Simulation summary

At the DFT-r2SCAN level, In on Nb's site in Nb4N3 [I4/mmm] (the lowest of the inequivalent sites, rich limits set by the pure elements or spontaneous vacancies, ignoring other compounds) (remark: not checked against measurements) shows a solution energy (Nb-rich, In from bulk In) of 3.37 eV and a solution energy (N-rich, In from bulk In) of 1.75 eV.
According to DD-r2SCAN, a complex of substitutional Ca on the Hf site and an interstitial H atom in monoclinic HfO2 (total magnetic moment 1 μB for q = -2 and 0 μB for q = -3, metastable configuration at q = -2) (remark: one charge is never the lowest (negative U); the pair isn't bound at some charges; the host also self-traps holes; such values missed their lab check) has a vertical emission energy if radiative (hole capture at charge -3) of 1.72 eV and a vertical photoionization energy (hole release from charge -2) of 5.78 eV.
According to PW6B95-D3(BJ)//ωB97X-D3(BJ), the gas-phase oxidative addition Rh(C2H4)2(acac) + HBr → RhH(C2H4)2(acac)Br (acac: acetylacetonate) (remark: the same calculation in ωB97M-V missed its lab check on activation energies; part of the path wasn't followed, so the barrier may be higher) has an activation enthalpy at 298 K (from separated reactants, singlet path) of 33.5 kJ/mol.
At the RPBE level, Co at the Mo(110)/TaN(0001) coincidence interface with N-terminated WC-type TaN (area per solute 1.05 nm², supercell with 15:14 surface cells, rotation angle 0.4°, in-plane strains in TaN of 1.4% and -0.7%) (remark: not checked against measurements; an idealized interface, with no sites tried inside the TaN) shows a segregation energy from a substitutional site in bulk Mo (negative if bound) (most stable site) of -0.38 eV.
At the DFT-r2SCAN level, an In atom (with a share of the trapped electrons; neighbours O at 2.18, 2.19, 2.29 and 2.58 Å; nearest metal Zn at 2.72 Å; 2.22 Å from the defect) at an O vacancy holding one H (charge -1; as H on metal; the missing O was bonded to 2 In and 2 Zn; nearest metals Zn at 1.9 Å, In at 2.2 Å, In at 2.3 Å, Zn at 2.3 Å and Zn at 3.0 Å) in non-crystalline In–Ga–Zn oxide with [In]:[Ga]:[Zn] = 3:1:1 (remark: such values missed their lab check, which had only other elements; a learned potential made the glass; it may ionize in a larger cell; metals trap two of the electrons, and in HSE06 such forms are almost never as stable as charge +1; the sign means little, as η is near 1) shows a quadrupole coupling C_Q of ¹¹⁵In of -320 MHz and a field-gradient asymmetry η of 0.93.
According to DFT-HSE06, substitutional W on the Al site in AlN (spin state with total moment 0 μB for defect charge +3 and 1 μB for defect charge +2) has a mass-weighted displacement ΔQ between the charge states (+3/+2) of 1.49 amu^½ Å and a largest displacement of an atom between the charge states (+3/+2) of 0.08 Å.
At the ωB97M-V/C-PCM//B3LYP-D4 level, the Hf–O bond-breaking reaction between HF2⁻ and Hf(OH)3-OSi(OH)3 (hafnium silicate in the cluster approximation) under aqueous conditions (extra explicit waters: 3, etchant: 1 M, path: new group binds to the metal first) (remark: this method missed its lab check; includes the metal's uptake of water; the metal may hold too few waters; forms with a further bridge, which can be much lower, were left out) shows a Gibbs energy of the second transition state relative to the separated reactants (Hf-F forms, 25 °C) of -90.6 kJ/mol.
According to HSE06//r2SCAN+rVV10, Os on 1L 1T-PtSe2 (one adsorbed atom) (remark: the same calculation in r2SCAN+rVV10 missed its lab check on barriers; the adatom is metastable, as it's lower once it enters or rearranges the surface; it may sink or react before it hops; may depend on the cell and k-mesh; functionals disagree on its spin) has a hopping diffusion barrier in the easiest direction of 1.054 eV.
According to HSE06 on r2SCAN geometries, Mn-doped Si (Fd-3m, 7.7×10²⁰ cm⁻³, 1.56 at.% substitutional Mn) (periodically repeated neutral impurity with -43m point symmetry, at the pure host's r2SCAN lattice constants, SOC not included) (remark: not checked against measurements) has a shift of the conduction band edge on doping (aligned at the host's cores) of 0.059 eV, a spectral weight kept by the conduction band edge of 94 %, a share of the conduction band edge on Mn of 5.0 % and a spin splitting of the conduction band edge (minority minus majority) of -0.072 eV.
At the DFT-PBEsol level, N migration along the Σ5 (210)[001] symmetric tilt grain boundary in fcc Cu (remark: the same calculation in r2SCAN missed its lab check) shows an activation energy including any defect formation (along [001]) of 0.44 eV, an activation energy including any defect formation (along [1-20]) of 0.67 eV, an activation energy in the easiest direction minus the bulk's of -0.64 eV and an activation energy in the easiest direction minus the bulk's, plus the segregation energy of -1.39 eV.
At the r2SCAN+rVV10 level, a 5-atom Ta cluster on α-cristobalite SiO2(101) with 2.4 OSiMe3 and 2.4 OH per nm² (lowest form found, unreacted with the surface) (remark: this method missed its lab check; may include a change of the surface itself; an atom lies within the surface; rests on an intact structure that is metastable against reacting with the surface) shows an energy per atom relative to the bulk metal of 3.38 eV, a binding energy per atom against free atoms (positive if bound) of 4.92 eV and an energy to split into adsorbed clusters of 3 and 2 atoms of 6.44 eV.
At the r2SCAN+rVV10//rev-vdW-DF2 level, the reaction Rh(EtCp)(chd)* + H* → Rh(chd)* + EtCpH* on Rh(111) precovered with 10.2 H per nm² (1.57 nm² cell, EtCpH: 1-ethylcyclopentadiene, chd: 1,3-cyclohexadiene) (remark: the same calculation in rev-vdW-DF2 missed its lab check on clean surfaces' barriers; the path may rise further; only an estimate, as no saddle converged; the slab's lower magnetic state isn't used) shows an activation barrier from the separately adsorbed reactants of 0.95 eV.